Within r2SCAN+rVV10, K2Ce2MgSe6 (C2/m, monoclinic) is found to have a distance to the next valence band of 0.00 eV.
Ca3Rh2Zn (R-3c, rhombohedral) was studied in r2SCAN, where its calculated band gap equals 0.00 eV.
Within r2SCAN, BaPd2GaAl2 (Cmcm) is found to have a field gradient Vzz (Ba) of -11.7 ×10²¹ V/m², a field gradient's asymmetry (Ba) of 0.46, a quadrupole coupling size (Ba) of 66.5 MHz, a highest NQR line (Ba) of 34.4 MHz, a field gradient Vzz (Pd) of -5.49 ×10²¹ V/m² and a field gradient's asymmetry (Pd) of 0.63.
Within r2SCAN, Y2Au2GeSi (P3m1, trigonal) is found to have a states at the Fermi level of 0.27 per eV per atom.